Calculated properties

formula & symmetry & case & method & result \\
\hline
MoS$_4$Ta & P-6m2, #187 & antimony substitutional on sulfur (SbS) (next to 3 Ta), 1-in-16 replacement & PBE+D3(BJ) & length of lattice vector a 3.197 Å; lattice constant c 12.41 Å; mean distance between the dopant and its 3 nearest neighbours 2.921 Å; relative change in volume per atom 1.434 % \\
LiSbO3 & R-3 & (11-20) surface, 7.8 Å film & r2SCAN & IP 7.61 eV \\